DFT results

compound  space group  method  result
orthorhombic SrCoRhO$_{4}$  Pnma  HSE06  theoretical min. direct gap 2.71 eV
Cu2PaTe3  Cmcm  vdW-DF-cx  mass per unit volume 8.32 g/cm3; formation energy with respect to competing phases 111 meV per atom; total density of states (TDOS) at E$_{F}$ 0.57 per eV per atom